Computed values

| Formula | Symmetry | System | Method | Remark | Result |
|---|---|---|---|---|---|
| AlPt | P2₁3 | unsupported (100) film with a thickness of 1.22 nm, made, 10 at. layers, each face Al/Pt-term. and cut 0.92 Å above next Al/Pt layer, ordered H(ads) on top face, 4.2 at./nm², T = 300 K, I ∥ lower-conductance in-plane <100> | r2SCAN | not checked against measurements | ballistic Landauer conductance per unit width at μ − E_F = -0.2 eV 4.06 G₀/nm; ballistic Landauer conductance per unit width at μ − E_F = -0.1 eV 4.00 G₀/nm; ballistic Landauer conductance per unit width at μ − E_F = +0.1 eV 4.79 G₀/nm; ballistic Landauer conductance per unit width at μ − E_F = +0.2 eV 4.94 G₀/nm |
| Al₃Os₂ | I4/mmm | unsupported (110) film with a thickness of 0.44 nm, made, 2 atomic layers thick, [11̄1̄] transport direction, T = 300 K | RPBE on rescaled r²SCAN geometries | not checked against measurements | width-normalized ballistic conductance 2.32 G₀/nm; G_ballistic/A 0.404 ×10¹⁵ S/m²; ratio of ballistic conductance per cross-sectional area to that of the bulk 1.35; electrical conductivity normalized to the bulk value for the same constant relaxation time 1.01 |
| AuAl2 | Fm-3m | free-standing 1.06 nm thick (110) film, 5 atomic layers, 300 K, current along [1-10] | RPBE on rescaled r²SCAN geometries | not checked against measurements | width-normalized ballistic conductance 9.13 G₀/nm; G_ballistic/A 0.657 ×10¹⁵ S/m²; ratio of ballistic conductance per cross-sectional area to that of the bulk 0.940; electrical conductivity normalized to the bulk value for the same constant relaxation time 0.729 |
| Mo | Im-3m | free-standing 0.46 nm thick (111) film, 5 atomic layers, 300 K, current along [10-1] | PBEsol + non-self-consistent spin-orbit coupling on rescaled r²SCAN geometries | not checked against measurements; very sensitive to the Fermi level | ballistic Landauer conductance per unit width at μ − E_F = +0.1 eV 1.06 G₀/nm |
| tantalum nitride | Fm3̄m | unsupported (111) film with a thickness of 1.14 nm, made, 9 atomic layers, Ta-terminated on both sides, T = 300 K, transport along [12̄1] | PBEsol + non-self-consistent spin-orbit coupling on rescaled r²SCAN geometries | not checked against measurements | width-normalized ballistic conductance 13.3 G₀/nm; G_ballistic/A 0.904 ×10¹⁵ S/m²; ratio of ballistic conductance per cross-sectional area to that of the bulk 0.570; electrical conductivity normalized to the bulk value for the same constant relaxation time 0.332 |
| platinum dialuminide | Fm3̄m | unsupported (100) film with a thickness of 0.79 nm, made, 5 atomic layers, Al-terminated on both sides, T = 300 K, transport along [001] | PBEsol on rescaled r²SCAN geometries | not checked against measurements | width-normalized ballistic conductance 8.68 G₀/nm; G_ballistic/A 0.855 ×10¹⁵ S/m²; ratio of ballistic conductance per cross-sectional area to that of the bulk 0.927; electrical conductivity normalized to the bulk value for the same constant relaxation time 0.797 |
| AlIr | Pm3̄m | unsupported (111) film with a thickness of 0.43 nm, made, 5 atomic layers, Al-terminated on both sides, T = 300 K, transport along [101̄] | RPBE on rescaled r²SCAN geometries | not checked against measurements | width-normalized ballistic conductance 3.36 G₀/nm; G_ballistic/A 0.595 ×10¹⁵ S/m²; ratio of ballistic conductance per cross-sectional area to that of the bulk 1.85; electrical conductivity normalized to the bulk value for the same constant relaxation time 0.930 |
| TaC | Fm-3m | free-standing 0.45 nm thick (100) film, 2 atomic layers, 300 K, current along [011] | PBEsol on rescaled r²SCAN geometries | not checked against measurements | width-normalized ballistic conductance 6.26 G₀/nm; G_ballistic/A 1.09 ×10¹⁵ S/m²; ratio of ballistic conductance per cross-sectional area to that of the bulk 1.01; electrical conductivity normalized to the bulk value for the same constant relaxation time 0.812 |
| AlSc | Pm3̄m | unsupported (100) film with a thickness of 2.87 nm, made, 17 atomic layers, Al-terminated on both sides, T = 300 K, transport along [011] | RPBE on rescaled r²SCAN geometries | not checked against measurements | ballistic Landauer conductance per unit width at μ − E_F = -0.2 eV 16.4 G₀/nm; ballistic Landauer conductance per unit width at μ − E_F = -0.1 eV 15.8 G₀/nm; ballistic Landauer conductance per unit width at μ − E_F = +0.1 eV 14.3 G₀/nm; ballistic Landauer conductance per unit width at μ − E_F = +0.2 eV 14.9 G₀/nm |
| RuSi | Pm-3m | free-standing 1.86 nm thick (110) film, 9 atomic layers, 300 K, current along [1-10] | r2SCAN | not checked against measurements | width-normalized ballistic conductance 10.9 G₀/nm; G_ballistic/A 0.454 ×10¹⁵ S/m²; ratio of ballistic conductance per cross-sectional area to that of the bulk 1.05; electrical conductivity normalized to the bulk value for the same constant relaxation time 0.749 |
| copper dialuminide | I4/mcm | unsupported (100) film with a thickness of 0.8 nm, made, 8-layer slab, Al-terminated on both sides, outermost Al–Al interlayer spacing 1.09 Å before relaxation, ordered Cl adlayer on the top surface at 3.5 atoms/nm², transport along [010] at 300 K | PBEsol on rescaled r²SCAN geometries | not checked against measurements | ballistic Landauer conductance per unit width at μ − E_F = -0.2 eV 7.23 G₀/nm; ballistic Landauer conductance per unit width at μ − E_F = -0.1 eV 7.66 G₀/nm; ballistic Landauer conductance per unit width at μ − E_F = +0.1 eV 7.97 G₀/nm; ballistic Landauer conductance per unit width at μ − E_F = +0.2 eV 7.72 G₀/nm |
| HfAl₃ | I4/mmm | unsupported (001) film with a thickness of 1.11 nm, made, Al3Ti-type (D022), 5 atomic planes, Al-terminated top and bottom, 300 K, transport direction [110] | PBEsol on rescaled r²SCAN geometries | not checked against measurements | ballistic Landauer conductance per unit width at μ − E_F = -0.2 eV 6.22 G₀/nm; ballistic Landauer conductance per unit width at μ − E_F = -0.1 eV 6.29 G₀/nm; ballistic Landauer conductance per unit width at μ − E_F = +0.1 eV 6.78 G₀/nm; ballistic Landauer conductance per unit width at μ − E_F = +0.2 eV 5.84 G₀/nm |
| ditantalum nitride | P3̄m1 | unsupported (011̄1) film with a thickness of 0.47 nm, made, 6 atomic planes, Ta termination top and bottom, bulk-truncated d_12(Ta–N) = 0.18 Å, 300 K, I ∥ [21̄1̄0] | RPBE on rescaled r²SCAN geometries | not checked against measurements | ballistic Landauer conductance per unit width at μ − E_F = -0.2 eV 2.60 G₀/nm; ballistic Landauer conductance per unit width at μ − E_F = -0.1 eV 2.92 G₀/nm; ballistic Landauer conductance per unit width at μ − E_F = +0.1 eV 4.05 G₀/nm; ballistic Landauer conductance per unit width at μ − E_F = +0.2 eV 4.50 G₀/nm |
| ditungsten nitride | I4₁/amd | unsupported (100) film with a thickness of 0.64 nm, made, 3 atomic layers thick, [001] transport direction, T = 300 K | r2SCAN | not checked against measurements | width-normalized ballistic conductance 4.40 G₀/nm; G_ballistic/A 0.529 ×10¹⁵ S/m²; ratio of ballistic conductance per cross-sectional area to that of the bulk 0.733; electrical conductivity normalized to the bulk value for the same constant relaxation time 0.463 |
| niobium disilicide | P6₂22 | unsupported (0001) film with a thickness of 1.1 nm, made, 5 atomic layers thick, [112̄0] transport direction, T = 300 K | RPBE on rescaled r²SCAN geometries | not checked against measurements | ballistic Landauer conductance per unit width at μ − E_F = -0.2 eV 7.29 G₀/nm; ballistic Landauer conductance per unit width at μ − E_F = -0.1 eV 7.83 G₀/nm; ballistic Landauer conductance per unit width at μ − E_F = +0.1 eV 7.02 G₀/nm; ballistic Landauer conductance per unit width at μ − E_F = +0.2 eV 6.83 G₀/nm |
| silver | Fm3̄m | unsupported (111) film with a thickness of 0.71 nm, made, 3 layers of atoms, upper face decorated with ordered chlorine adatoms (6.9 nm⁻²), J ∥ [12̄1], T = 300 K | r2SCAN | not checked against measurements; the adsorbed atoms are so close that they probably repel and overlap | width-normalized ballistic conductance 7.14 G₀/nm; G_ballistic/A 0.778 ×10¹⁵ S/m²; ratio of ballistic conductance per cross-sectional area to that of the bulk 0.897; electrical conductivity normalized to the bulk value for the same constant relaxation time 0.596; ballistic conductance ratio G/G_clean (same crystallographic direction) 0.854 |
| niobium arsenide | I4₁md | unsupported (112) film with a thickness of 0.68 nm, made, asymmetric slab of 6 atomic layers, ordered O adlayer of 3.2 atoms/nm² on the Nb-terminated top surface, T = 300 K, transport along [111̄] | r2SCAN | not checked against measurements; magnetic here, unlike the bulk, perhaps spuriously; functionals differ widely on its moments; very sensitive to the Fermi level | ballistic Landauer conductance per unit width at μ − E_F = -0.2 eV 1.89 G₀/nm; ballistic Landauer conductance per unit width at μ − E_F = -0.1 eV 1.35 G₀/nm; ballistic Landauer conductance per unit width at μ − E_F = +0.1 eV 0.897 G₀/nm; ballistic Landauer conductance per unit width at μ − E_F = +0.2 eV 1.46 G₀/nm |
| TaP | I41md | free-standing 0.57 nm thick (001) film, 4 atomic layers, unlike faces with the top one Ta-terminated, with 9 F atoms/nm² adsorbed in an ordered layer on the top face, 300 K, current along the less conductive in-plane <100> axis | PBEsol + non-self-consistent spin-orbit coupling on rescaled r²SCAN geometries | not checked against measurements | width-normalized ballistic conductance 2.65 G₀/nm; G_ballistic/A 0.362 ×10¹⁵ S/m²; ratio of ballistic conductance per cross-sectional area to that of the bulk 10.1; electrical conductivity normalized to the bulk value for the same constant relaxation time 6.60 |
| AlCu₃ | Pmmn | unsupported (001) film with a thickness of 0.89 nm, made, 8 atomic planes, both surfaces mixed Al-Cu, terminating cut 0.77 Å above the next Cu plane, b longer than a, at 300 K, conduction along [010] | PBEsol on rescaled r²SCAN geometries | not checked against measurements | width-normalized ballistic conductance 9.62 G₀/nm; G_ballistic/A 0.835 ×10¹⁵ S/m²; ratio of ballistic conductance per cross-sectional area to that of the bulk 0.869; electrical conductivity normalized to the bulk value for the same constant relaxation time 0.841 |
| niobium phosphide | I4₁md | unsupported (112) film with a thickness of 0.66 nm, made, asymmetric slab of 6 atomic layers, ordered N adlayer of 3.4 atoms/nm² on the Nb-terminated top surface, T = 300 K, transport along [111̄] | PBEsol + non-self-consistent spin-orbit coupling on rescaled r²SCAN geometries | not checked against measurements; functionals differ widely on its moments; very sensitive to the Fermi level | width-normalized ballistic conductance 1.88 G₀/nm; G_ballistic/A 0.224 ×10¹⁵ S/m²; ratio of ballistic conductance per cross-sectional area to that of the bulk 6.36; electrical conductivity normalized to the bulk value for the same constant relaxation time 3.35; ballistic conductance ratio G/G_clean (same crystallographic direction) 0.602 |
| CoSi | P213 | free-standing 1.75 nm thick (100) film, 32 atomic layers, both faces Co/Si-terminated and cut 0.87 Å above the next Co/Si layer, with 5.2 N atoms/nm² adsorbed in an ordered layer on the top face, 300 K, current along the less conductive in-plane <100> axis | r2SCAN | not checked against measurements; magnetic here, unlike the bulk, perhaps spuriously; functionals differ widely on its moments | width-normalized ballistic conductance 2.98 G₀/nm; G_ballistic/A 0.132 ×10¹⁵ S/m²; ratio of ballistic conductance per cross-sectional area to that of the bulk 2.00; electrical conductivity normalized to the bulk value for the same constant relaxation time 1.74; majority-spin fraction of the ballistic conductance 44 %; ballistic conductance ratio G/G_clean (same crystallographic direction) 0.915 |
| PdSi | Pnma | free-standing 1.38 nm thick (010) film, 8 atomic layers, 300 K, current along [100] | RPBE on rescaled r²SCAN geometries | not checked against measurements | ballistic Landauer conductance per unit width at μ − E_F = -0.2 eV 7.53 G₀/nm; ballistic Landauer conductance per unit width at μ − E_F = -0.1 eV 7.35 G₀/nm; ballistic Landauer conductance per unit width at μ − E_F = +0.1 eV 8.75 G₀/nm; ballistic Landauer conductance per unit width at μ − E_F = +0.2 eV 8.99 G₀/nm |
| AlMo₃ | Pm3̄n | unsupported (100) film with a thickness of 1.18 nm, made, transport at 300 K along the in-plane <100> axis of higher resistivity, slab of 9 atomic layers ending in Al/Mo planes on both sides | RPBE on rescaled r²SCAN geometries | not checked against measurements | ballistic Landauer conductance per unit width at μ − E_F = -0.2 eV 9.70 G₀/nm; ballistic Landauer conductance per unit width at μ − E_F = -0.1 eV 9.47 G₀/nm; ballistic Landauer conductance per unit width at μ − E_F = +0.1 eV 8.18 G₀/nm; ballistic Landauer conductance per unit width at μ − E_F = +0.2 eV 8.83 G₀/nm |
| rhenium | P6₃/mmc | unsupported (101̄1) film with a thickness of 1.9 nm, made, thickness 18 atomic layers, two Re-terminated surfaces, each cut 0.35 Å above the underlying layer, T = 300 K, I ∥ [112̄3̄] | PBEsol on rescaled r²SCAN geometries | not checked against measurements | width-normalized ballistic conductance 16.5 G₀/nm; G_ballistic/A 0.679 ×10¹⁵ S/m²; ratio of ballistic conductance per cross-sectional area to that of the bulk 0.476; electrical conductivity normalized to the bulk value for the same constant relaxation time 0.230 |